When the Cᵢ⁰ defect in Ba₃Rh₂BiO₉ in P-3m1 (30-atom cell) is calculated with optB88-vdW, the total magnetization of the cell is 2.002 μ_B and the maximum spin magnetic moment on a single atom is 0.641 μ_B.